We ran r²SCAN on a nearest-neighbor Si_C–Ti_Si pair in 4H-SiC (space group P6_3mc, hexagonal) (4H polytype, charge 0, on the C site with 4 Si at 1.89 Å and the Si site with 4 C at 1.88 to 1.89 Å) (remark: such values missed their lab check; the frozen core may make Si's shifts 10 to 20% too large) and found that its Si 2p XPS binding energy shift from the pristine host (initial-state approximation, one atom 1.2 Å away from the defect center) is -2.85 eV, its Si 2p core-electron binding energy shift ΔCEBE referenced to defect-free bulk (initial-state model, mean of 3 atoms at a distance of 2.9 Å from the defect centre) is -0.60 eV and its Si 2p core-electron binding energy shift ΔCEBE referenced to defect-free bulk (initial-state model, mean of 3 atoms at a distance of 3.6 Å from the defect centre) is 0.14 eV.